Simulation summary

GeSb2Te4, neutral Ge vacancy in a sheet, 28-atom cell by WC (remark: doubtful) → E_vac − EF 4.52 eV
β-GaS (P63/mmc), sheet, 4 layers by PBE+rVV10L → calculated lowest direct bandgap 1.807 eV [observed: bulk GaS (hexagonal layered, P63/mmc): smallest direct gap 3.1 eV]
alpha-Fe, (1 1 1) facet, 4.8 Å film by DFT (PBEsol) → largest atomic spin magnetic moment 2.804 μB
cubic MgCuSn (F-43m), (1 1 0) facet, 10.9 Å film by DFT (PBEsol) → E_vac − EF 4.27 eV
monoclinic Al5InP3As3 (Cm) by DFT-LDA → orientationally averaged effective hole mass (harmonic average) 0.238 mₑ
WMoSi2 (P-3m1), (10-10) surface, 8.1 Å film by r2SCAN+rVV10 (remark: doubtful: it includes the strain energy of another functional's geometry) → specific surface energy 2.49 J m⁻²
trigonal TiSn2SSe5 (P3m1), neutral Ti vacancy, 36-atom cell by r2SCAN+rVV10 (remark: doubtful: the moment doesn't fit the electron count, so bands are partly filled on this k-mesh) → calculated E_gap (HOMO-LUMO) 0.000 eV
tetragonal LaTeF (P4/nmm), (1 0 0) facet, 6.4 Å film by DFT (PBEsol) → mean NN distance 2.720 Å, film thickness (nucleus to nucleus) 6.113 Å, minimum distance between any two atoms 2.351 Å